First-principles data

crystal, system, functional, remark, electric quadrupole coupling constant C_Q of the O-17 nucleus [MHz], electric field gradient asymmetry parameter
low-density a-InGaZnO4 model with ρ = 5.53 g·cm⁻³, "O atom (bonded to 2 Ga and 1 Zn at 1.84 to 2.01 Å), defect-free quenched configuration #5", DFT (r2SCAN), such values missed their lab check; a learned potential made the glass, 4.54, 0.25